DFT results

[HSE06+D3] rhombohedral Pb₄SnTeS₄ [R3m]: calculated band gap = 0.50 eV
[hybrid DFT (HSE06)] monoclinic ordered K₀.₅Na₀.₅OH [P2₁/m]: calculated band gap = 5.08 eV
[hybrid DFT (HSE06)] MgMo3S4 [P-1]: calculated band gap = 1.86 eV
[r²SCAN+rVV10] rhombohedral BiAs [R3m]: calculated band gap = 0.00 eV
[DFT (r2SCAN)] Ba5Hg [C2/m]: calculated band gap = 0.00 eV
[GW (G0W0@r²SCAN)] tetragonal K₂HgSiTe₄ [I-42m]: calculated band gap = 1.82 eV
[DFT (r2SCAN)] orthorhombic SrAu₂ [Imma]: calculated band gap = 0.00 eV
[an optimally tuned hybrid with spin-orbit coupling] trigonal BaMg₂Sb₂ [P-3m1]: calculated band gap = 1.37 eV
[r²SCAN+U] monoclinic La₃CuO₆ [P2/m]: calculated band gap = 1.10 eV
[hybrid DFT (HSE06)] rhombohedral RhBO₃ [R-3c]: calculated band gap = 3.14 eV
[DFT (r2SCAN)] β-Li3PO4 [Pmn21]: calculated band gap = 6.83 eV [experiment: Li3PO4 (γ, Pnma): band gap 8.0 eV (single crystal)]
[hybrid DFT (HSE06)] monoclinic KTlSiSe₃ [C2/m]: calculated band gap = 2.52 eV
[GW (G0W0@HSE06)] rhombohedral ordered ZnSe₀.₅S₀.₅ [R3m]: calculated band gap = 3.29 eV
[DFT (r2SCAN)] rhombohedral Sr₄Ac [R-3m]: calculated band gap = 0.00 eV
[hybrid DFT (HSE06)] trigonal CdPdSeO₆ [P-31c]: calculated band gap = 3.30 eV
[an optimally tuned hybrid with spin-orbit coupling] orthorhombic Ag₃AsSe₄ [Pmn2₁]: calculated band gap = 0.98 eV